Task: estimate the LDA on r2SCAN+rVV10 geometries result for an isolated slab of 4 cation layers cleaved from bulk brookite TiO2 parallel to (210) (4 adsorbed HF per face per 73 Å² surface unit cell, indices based on a 9.2 × 5.4 × 5.1 Å unit cell) (remark: not checked against measurements; these methods wrongly put other TiO2 phases below rutile).
Answer: energy relative to the bulk rutile (P42/mnm) phase and free HF at 0 K -181.5 meV per cation and energy of the crystal that it was cut from relative to the bulk rutile (P42/mnm) phase -31.7 meV per cation